Task: estimate the r2SCAN+rVV10 on a learned potential's paths result for vacancy-mediated Bi self-diffusion in rhombohedral Bi₂Se₃ (ion charge: 3, path: the easiest).
Answer: migration barrier 1.35 eV

Task: estimate the DFT-r2SCAN result for a chemically disordered alloy of Mo₀.₁₂₅Al₀.₈₇₅P (space group No. 216).
Answer: volume 21 Å³ per atom

Q: What does r2SCAN+rVV10 with HSE06 band edges give for O on the Te site (OTe) in K₂Te₃ (space group No. 62) (4c site (0.24, 0.25, 0.79), most favorable growth conditions for this defect) (remark: further charges may be stable)?
A: The formation energy with Fermi level in mid gap is 1.28 eV.

Task: estimate the DFT-r2SCAN result for a small hole polaron in Tl₃BS₃ (space group No. 11) (remark: no self-trapped carrier was found).
Answer: trapping energy 0.00 eV

Task: estimate the DFT-r2SCAN result for the Cd–N complex (CdGa–NP) in cubic GaP.
Answer: lowest energy found relative to the nearest pair (charge -1, 4.52 Å apart) 0.52 eV

Task: estimate the r2SCAN+U result for the (110) surface of NiCrO4 (space group Cmcm) (ending in O over Cr and 2 O).
Answer: filled surface states above valence top 0.60 eV and tensile surface stress averaged over directions 0.4 N/m

Q: What does DFT-r2SCAN give for the (010) surface of SmMoO4F (space group P21/c) (ending in O over O)?
A: The surface energy is 0.5 J/m².

Task: estimate the DFT-HSE06 result for migration of the Zn_Cd–V_Cd pair in zinc-blende CdTe (space group No. 216) (2- charge state).
Answer: migration barrier (in all three dimensions) 1.33 eV and top of the highest hop in which the guest moves 1.33 eV

Q: What does HSE06 on a learned potential's paths give for Geᵢ migration in half-Heusler TiPtGe (space group No. 216) (path: the easiest)?
A: The migration barrier is 1.20 eV.

Task: estimate the DFT-r2SCAN result for the (110) surface of AgZn₂AlS₄ (space group No. 121) (terminated by S over 2 Zn, from the bulk band edges).
Answer: ionization potential 6.4 eV

Task: estimate the r2SCAN with HSE06 band edges result for Cl on O's site in Lu3AlO6 (space group Cmc21) (site 4a at 0 0.46 0.71).
Answer: unpaired electrons (charge +1) 0.00, unpaired electrons (charge 0) 1 and unpaired electrons (charge -1) 0.00

Task: estimate the DFT-r2SCAN result for the (100) surface of Zn₃Sn₂O₇ (space group No. 36) (terminated by ZnO over O, from the bulk band edges).
Answer: electron affinity 4.8 eV